Calculated properties

r2SCAN+U shifted to the HSE06 gap predicts that CsMoF6 (Immm) has a refractive index n (λ → ∞) of 1.39, a clamped-ion dielectric permittivity ε(∞) of 1.92, an index of refraction n for 589 nm light of 1.40, a long-wavelength Δn of 0.009, a birefringence Δn at 589 nm of 0.009 and a direct-transition absorption onset at α = 1 × 10⁴ cm⁻¹ of 5.78 eV.
r2SCAN+U shifted to the HSE06 gap predicts that maricite sodium iron phosphate has a refractive index n (λ → ∞) of 1.68, a clamped-ion dielectric permittivity ε(∞) of 2.83, an index of refraction n for 589 nm light of 1.70, a long-wavelength Δn of 0.009, a birefringence Δn at 589 nm of 0.010 and an Abbe number of 48. In experiments on it, the refractive index is 1.695 (maricite, at 589 nm).
r2SCAN+rVV10 shifted to the HSE06 gap predicts that K2Ag2MgCl6 (R-3m) has a refractive index n (λ → ∞) of 1.70, a clamped-ion dielectric permittivity ε(∞) of 2.90, an index of refraction n for 589 nm light of 1.73, a long-wavelength Δn of 0.057, a birefringence Δn at 589 nm of 0.066 and an Abbe number of 32.
r2SCAN+U+rVV10 shifted to the HSE06 gap gives KMnAsCl6 (P312) a refractive index n (λ → ∞) of 1.91, a clamped-ion dielectric permittivity ε(∞) of 3.66, an index of refraction n for 589 nm light of 1.98, a long-wavelength Δn of 0.039, a birefringence Δn at 589 nm of 0.049 and an Abbe number of 18.